Calculations on a surface Si atom (bonded to 3 Si, and to O of the adsorbate; 1.4 Å below the adsorbate-free surface's top heavy atom) beside reacted N2O (split into N2 (with no bond to the surface) and O (on Si)) on Si(100)-p(2×2) (clean, buckled dimers) (surface coverage 0.85 nm⁻²) with r2SCAN+rVV10 (remark: other products may be lower) yield a length of the shortest silicon–silicon bond of 2.35 Å, a longest Si-Si bond distance of 2.38 Å and a substrate–adsorbate bond distance d(Si–O) of 1.68 Å.